DFT results

compound, space group, case, functional, average DOS within approximately ±0.4 eV of the Fermi level [states/eV per atom]
TiSi (titanium monosilicide), Cmmm, "W_Ti, 1 in every 16 substituted", GGA-PBE, 0.630